{"compound": "Ag", "space_group": "Fm-3m", "system": "under [110] uniaxial tensile stress", "method": "GGA-PBEsol", "remark": "the same calculation in r2SCAN missed its lab check", "ideal tensile strength (first maximum of the true stress) [GPa]": 3.23}
{"compound": "the gas-phase dissociation SiMe3(OCH2CF3)⁺ → SiMe2(OCH2CF3) + CH3⁺", "method": "ωB97M-V//ωB97X-D3(BJ)", "remark": "not checked against measurements", "dissociation energy D_0 [eV]": 4.41}
{"compound": "LiRhAl2", "space_group": "Fm-3m", "system": "r2SCAN structure", "method": "r²SCAN+SOC", "ballistic conductance per unit area across the (001) plane [×10¹⁵ S/m²]": 0.892, "ballistic conductance per unit area across the (110) plane [×10¹⁵ S/m²]": 0.881, "ballistic conductance per unit area across the (111) plane [×10¹⁵ S/m²]": 0.895}
{"compound": "Mo in place of one Zr atom 4.6 Å below the Si-terminated ZrSi2(021) surface", "system": "axes c < a < b", "method": "rev-vdW-DF2", "remark": "this method missed its lab check on pure metals", "Mo-for-Zr substitution energy vs. solid molybdenum and zirconium [eV]": 1.87}
{"compound": "rutile TiO₂ with 2 Al_Ti and 1 V_O per 8-f.u. cell", "system": "film orientation: (101), biaxial strain: +1%, space group: P1, configuration: lowest in energy found", "method": "LDA", "remark": "not checked against measurements", "deformation energy vs. the unstressed lattice [meV per formula unit]": 6.4, "avg. in-plane stress (tensile +, compressive −) [GPa]": 3.3}
{"compound": "amorphous In-Zn-O with In:Zn = 1:5", "system": "Zn atom (bonded to 5 O; 3.96 Å from the defect) at interstitial H (charge -1; as H on metal; nearest metals Zn at 1.7 Å, Zn at 1.7 Å, In at 2.7 Å, In at 3.0 Å and Zn at 3.0 Å)", "method": "HSE06 on r²SCAN geometries", "remark": "such values missed their lab check; a learned potential made the glass; usually not the lowest form at this charge; the sign means little, as η is near 1", "⁶⁷Zn quadrupole coupling constant (C_Q) [MHz]": 20.3}
{"compound": "Ti(OMe)4 adsorbed on amorphous HfO2 with 6.7 OH per nm²", "system": "adsorbed without dissociation, 0.84/nm²", "method": "ωB97M-V//r²SCAN+rVV10", "remark": "not checked against measurements; one small patch, and a learned potential made the glass; counts from the monomer, though the vapour can be largely dimers; a bond of the surface opens", "electronic adsorption energy ΔE_ads, exothermic negative [eV]": -2.55}
{"compound": "pair of neutral C and Tl atoms in vacuum", "system": "lowest electronic state found, head-on collision, vs. center-of-mass energy", "method": "scalar-relativistic MP2", "remark": "not checked against measurements; lacks spin-orbit coupling, which matters here", "minimum internuclear distance at a collision energy of 1 eV [Å]": 1.635, "minimum internuclear distance at a collision energy of 3 eV [Å]": 1.532, "minimum internuclear distance at a collision energy of 10 eV [Å]": 1.352, "minimum internuclear distance at a collision energy of 30 eV [Å]": 1.140, "minimum internuclear distance at a collision energy of 100 eV [Å]": 0.887}
{"compound": "wurtzite GaN containing 33.3 at.% scandium relative to total cations", "system": "(0001) film, -1% biaxial strain, one Ga₃₂Sc₁₆N₄₈ SQS", "method": "r²SCAN+rVV10", "ECN of Ga": 4.0, "average bond length of Ga [Å]": 1.952, "ECN of Sc": 4.0, "average bond length of Sc [Å]": 2.068, "ECN of N": 3.9, "average bond length of N [Å]": 1.983}
{"compound": "the reaction HCN* → CN* + H* on Si-terminated TaSi2(10-12)", "method": "harmonic transition-state theory on optB88-vdW//rev-vdW-DF2", "remark": "the same calculation in rev-vdW-DF2 missed its lab check on barriers; the surface itself rearranges", "log10(k1/s⁻¹), forward step, T = 200 °C": 3.5, "log10(k1/s⁻¹), forward step, T = 300 °C": 5.3, "log10(k1/s⁻¹), forward step, T = 400 °C": 6.6, "log10 of the reverse rate constant in s⁻¹ at 300 °C, per site at unit coverages": 7.0, "log10 of the reaction probability per gas-surface collision at 300 °C": 0.0}
{"compound": "fluorinated beta-Ga₂O₃(010), 11.6 F/nm²", "system": "reaction Ga* + 3 F* + CH4(g) → Ga vacancy + GaF2(CH3)(g) + HF(g) at a top Ga atom (originally bonded to 3 F and 2 O), surface area of 1.37 nm² per cell", "method": "ωB97M-V//r²SCAN+rVV10", "remark": "r2SCAN+rVV10 missed its lab check on which materials etch; the surface is metastable, as it has a lower form", "energy change of the overall reaction per etched atom [eV]": 5.39}
{"compound": "the gas-phase reaction GeH3I → GeH2 + HI", "method": "transition-state theory on ωB97M-V//PBE0-D3(BJ)", "remark": "not checked against measurements; the saddle lies below the separated products", "log10 of the first-order rate coefficient at the high-pressure limit, in s⁻¹, at 200 °C": -7.6, "log10 of the first-order rate coefficient at the high-pressure limit, in s⁻¹, at 300 °C": -3.7, "log10 of the first-order rate coefficient at the high-pressure limit, in s⁻¹, at 400 °C": -0.9}
{"compound": "Ge(100)-(2×1) slab, one OH plus one H per dimer, every OH on the same row side", "system": "etch step (*Ge)2(*GeH)Ge(OH) + HF(g) + H2O(g) → (*Ge)2(*GeH)GeF + H2O(g) + H2O(g) (HF replacing OH, with H2O as the proton's relay), at a site where one Ge atom starts bonded to O at 1.80, Ge at 2.44, Ge at 2.45, Ge at 2.51 Å, 1.28 nm² cell", "method": "ωB97M-V//r²SCAN+rVV10 with a CCSD(T) cluster correction", "remark": "r2SCAN+rVV10 missed its lab check on barriers", "E(TS) − E(adsorbed state) [eV]": 0.75, "energy of the TS referenced to the separated reactants [eV]": -0.52, "reverse barrier height referenced to the adsorbed products [eV]": 0.53, "largest cumulative energy rise from any state to a later one on the reaction and desorption pathway [eV]": 1.08}
{"compound": "single extra Al atom in B- and P-containing silicate glass (BPSG) with 3 B and 2 P per 14 Si", "system": "charge q = +1, EF − E_VBM = Eg/2, mean of the per-cell minimum-energy sites", "method": "DD-PBE0 on r²SCAN geometries", "remark": "not checked against measurements; the glass is a bond-switching model", "E_sol (ref. free Al atom) [eV]": -5.96}
{"compound": "InGaZnO₄ (amorphous, 6.9 surface OH per nm²)", "system": "F atom (in F6Mo; bonded to Mo, and to In of the surface; one of 2 alike) of reacted MoF6 (turned into F6MoO (with O from the slab, on In and Zn)), adsorbed at a surface density of 0.86 × 10¹⁴ per cm²", "method": "r²SCAN on r²SCAN+rVV10 geometries", "remark": "one small patch, and a learned potential made the glass; the surface is metastable, as it has a lower form; other products may be lower", "Bader charge on F in the ground state [e]": -0.75, "atoms-in-molecules (AIM) charge on F with the core vacancy present and its charge counted [e]": -0.04, "change in adsorbate Bader electron population from the ground state to the core-hole state (overestimates electron transfer)": 0.27, "CLS_max − CLS_min for F 1s over like atoms (initial state) [eV]": 0.30}
{"compound": "gaseous B(CO)⁺", "system": "cation of: carbonylboron", "method": "ωB97M-V//ωB97X-D3(BJ)", "ground state multiplicity M": 1}
{"compound": "thermal ALD of Ni2Si on Ni-terminated δ-Ni2Si(100) (axes b < a < c) from Ni(iPr-dad)2, then SiH3N(CH3)2", "system": "doses: 10 Pa for 2 s then 100 Pa for 10 s, with 5 s purges, iPr-dad: 1,4-diisopropyl-1,4-diazabutadiene", "method": "a mean-field microkinetic model on optB88-vdW//rev-vdW-DF2 (worse than guessing on published processes)", "remark": "this model missed its lab check; growth from the precursor alone may be false; the model has no sink for the precursor's carbon, so any that stays limits growth; saturation is unsure, as dense layers rebuild the surface; unlimited, CVD-like growth from an endless supply of gas, off the film's composition, with solid C favoured; the amount may depend on the film's assumed reach", "net Ni atom uptake per ALD cycle at 300 °C [atoms/nm²]": 40, "net Si atom uptake per ALD cycle at 300 °C [atoms/nm²]": 80}
{"compound": "amorphous In-Zn-O with In:Zn = 1:1", "system": "H atom (neighbours Zn at 1.69 Å (which has 3 O), In at 1.84 Å (5 O); nearest O at 2.45 and 2.54 Å) at interstitial H (charge -1; as H on metal; nearest metals Zn at 1.7 Å, In at 1.8 Å, Zn at 2.5 Å, In at 2.8 Å and Zn at 3.3 Å)", "method": "LAK on r²SCAN geometries", "remark": "such values missed their lab check, which had only other elements; a learned potential made the glass; usually not the lowest form at this charge", "quadrupolar coupling C_Q(²H) [MHz]": 0.082, "electric-field-gradient (EFG) asymmetry η": 0.06}
{"compound": "reaction of H₂O₂ with SiHF-Si in aqueous solution (Si-Si bond oxidation, (100)-like edge of a Si10 cage cluster capped with H)", "system": "3 additional explicit water molecules, 1 M etchant, stepwise oxidation", "method": "ωB97M-V/C-PCM//B3LYP-D4", "remark": "this method missed its lab check", "activation free energy at 25 °C (largest rise from the reactants or any earlier minimum) [kJ/mol]": 98.4, "log10 of the per-bond transition state theory rate in s⁻¹ at 25 °C in 1 M etchant": -4.4}
{"compound": "complexation reaction [Al(H₂O)₆]³⁺ + C₄H₅NO₄²⁻ = [Al(C₄H₅NO₄)(H₂O)₃]⁺ + 3 H₂O in water", "system": "ligand, in any protonation state: iminodiacetate", "method": "ωB97M-V/SMD//B3LYP-D4 with 12 explicit outer waters", "remark": "this method missed its lab check; the method's mean absolute error on like measurements is 1.8 log units; a structure keeps a stray imaginary mode", "log10 of the complex formation constant at 25 °C": 13.7, "standard Gibbs free energy change for the reaction at 25 °C [kJ/mol]": -78.2}
{"compound": "gaseous SiMe", "system": "name: methylsilicon", "method": "binary-encounter-Bethe (BEB) theory on Hartree-Fock orbitals with an ωB97M-V threshold", "remark": "not checked against measurements", "Maxwell-averaged electron ionisation rate coefficient ⟨σv⟩ at Te = 2 eV [m³/s]": 1e-15, "Maxwell-averaged electron ionisation rate coefficient ⟨σv⟩ at Te = 3 eV [m³/s]": 4.7e-15, "Maxwell-averaged electron ionisation rate coefficient ⟨σv⟩ at Te = 5 eV [m³/s]": 1.9e-14, "Maxwell-averaged electron ionisation rate coefficient ⟨σv⟩ at Te = 10 eV [m³/s]": 7.2e-14}
{"compound": "bare W(110)", "system": "reaction C4H9* + NH3 → C4H10 + NH2* at a full inhibitor layer of butanethiol (bound by BuSH → C4H9* + S* + ½ H2; 2.7 per nm²), 1.48 nm² cell", "method": "optB88-vdW//r²SCAN+rVV10", "remark": "r2SCAN+rVV10 missed its lab check on layers' densities and losses", "transition-state energy referenced to the reactants at infinite separation [eV]": 0.53, "reaction energy before product desorption, relative to the separated reactants [eV]": -1.38, "energy of the separated products relative to the separated reactants [eV]": -0.78, "reaction energy for desorption of the gaseous product [eV]": 0.60}
{"compound": "solid-phase Zr(C₁₂H₂₂N₂Si₂)₂", "system": "C2/c phase, molecular solid, 2 formula units in each primitive cell", "method": "PBE0-D4//rev-vdW-DF2", "remark": "the same calculation in rev-vdW-DF2 missed its lab check on differences between like compounds", "magnitude of the static lattice energy (vibrations neglected) [kJ/mol]": 152.6, "enthalpy of sublimation at 298 K, estimated as the static sublimation energy minus 2RT [kJ/mol]": 147.7, "D4 contribution to ΔE_sub (static) [kJ/mol]": 165.9}
{"compound": "ion-pair production in the gas phase (e + AsH₂(SH) → AsH₂⁺ + SH⁻ + e)", "method": "ωB97M-V//ωB97X-D3(BJ)", "remark": "not checked against measurements", "0 K thermochemical limit for the reaction [eV]": 9.58}
{"compound": "Si-doped polar orthorhombic ZrO₂ (Pca2₁) with Si on 6.25% of cation sites", "system": "stress-free, single Zr₃₀Si₂O₆₄ special quasirandom structure, collective polarization reversal through the Pbcm intermediate with oxygen crossing the cation planes", "method": "r²SCAN+rVV10", "remark": "not checked against measurements", "ferroelectric switching barrier [meV per formula unit]": 168.3, "relative energy of the reversed state (initial state = 0, dopants not redistributed) [meV per formula unit]": 0.1, "½ΔP on switching, c-axis component [μC cm⁻²]": 79.9}
{"compound": "CHCHC on Al-terminated Al₃Ti(110)", "method": "rev-vdW-DF2", "remark": "this method missed its lab check", "formation energy relative to CH₄(g) and H₂(g) [eV]": 3.66}
{"compound": "reaction IrCp(CO)2* → Ir(cyclo[CCHCHCHCH])(CO)2* + H* on Al/Ir-terminated IrAl(110)", "method": "harmonic transition-state theory on optB88-vdW//rev-vdW-DF2", "remark": "the same calculation in rev-vdW-DF2 missed its lab check on barriers", "log10(k1/s⁻¹), forward step, T = 200 °C": 5.5, "log10(k1/s⁻¹), forward step, T = 300 °C": 6.7, "log10(k1/s⁻¹), forward step, T = 400 °C": 7.6, "log10 of the reverse rate constant in s⁻¹ at 300 °C, per site at unit coverages": 2.5, "log10 of the reaction probability per gas-surface collision at 300 °C": 0.0}
{"compound": "beta-Si3N4", "space_group": "P63/m", "system": "In on Si's site, charge -1", "method": "r²SCAN", "In self-force constant along the softest principal axis [eV/Å²]": 21.0, "on-site force constant of In along the intermediate principal axis [eV/Å²]": 24.3, "largest eigenvalue of the on-site force-constant matrix of In [eV/Å²]": 29.5}
{"compound": "non-crystalline In–Ga–Zn oxide with [In]:[Ga]:[Zn] = 3:2:1", "system": "O atom (bonded to 1 In and 2 Ga; 3.56 Å from the defect) at an O vacancy holding one H (charge -1; as H on metal; the missing O was bonded to 2 In and 1 Zn; nearest metals In at 2.0 Å, Zn at 2.3 Å, In at 2.5 Å, Ga at 2.8 Å and Ga at 3.4 Å)", "method": "HSE06 on r²SCAN geometries", "remark": "such values missed their lab check; a learned potential made the glass; it may ionize in a larger cell; metals trap two of the electrons, and in HSE06 such forms are almost never as stable as charge +1", "¹⁷O quadrupolar coupling constant C_Q [MHz]": 5.77}
{"compound": "isolated cesium atom on a free-standing hexagonal BN monolayer with a quadruple vacancy, formed by removing one N atom and the three atoms bonded to it", "method": "RPBE on r²SCAN+rVV10 geometries", "remark": "not checked against measurements; leaving the opening costs more", "out-of-plane migration barrier through the layer from the landing site [eV]": 1.93}
{"compound": "B2 ScIr", "system": "r2SCAN-optimized geometry", "method": "r²SCAN", "ρ₀λ product (constant mean free path approximation) [×10⁻¹⁶ Ω m²]": 29.7}
{"compound": "perovskite SrTiO3 with 3 Zr for Ti in 8 formula units", "system": "one quasi-random cell, stress-free, space group P1, pseudocubic axes a ≤ b ≤ c", "method": "GGA-PBEsol", "remark": "not checked against measurements", "lattice parameter a [Å]": 3.969, "b [Å]": 3.969, "c lattice parameter [Å]": 3.980, "formula-unit volume [Å³]": 62.70, "average M–X–M angle between connected octahedra [deg]": 163.3, "largest departure of a unit-cell angle from 90° [deg]": 0.1}